First-principles data

## Fm-3m RbF(100) on P63mc InN(10-10)
r2SCAN+rVV10 with HSE06 band edges results
Ev(RbF) - Ev(InN): -3.81 eV
Ec(RbF) - Ec(InN): 3.25 eV